- fcc Cu(111) / one sheet of 2H-MoS2 / fcc Cu(111) junction, listed from the bottom up, matched at 19:12:19 surface cells, strained by up to 0.1%, each crystal's close-packed rows turned from the last one's by 7° then 7°, the two leads twinned, taking the sheet's zigzag rows: LAK + Landauer transport (remark: the same calculation in r2SCAN missed its lab check on sharp joins of pure metals; an idealized interface) specific resistance 2.00 fΩ m², mean electron reflectance 69.2 %, Landauer conductance per unit cross-sectional area 0.3454 ×10¹⁵ S/m²
- monoclinic HfO2 in P21/c, Cd on Hf's site, net spin 1 μB at charge +1 and 0 μB at charge 0: DD-r²SCAN (remark: the same atoms are lower as another defect; the carrier changes its orbital on the way; the host also self-traps holes; from an extrapolated curve; such barriers missed their lab check, and real ones can be far lower) classical hole-capture energy barrier from the crossing of the configuration-coordinate curves, initial charge 0 0.00 eV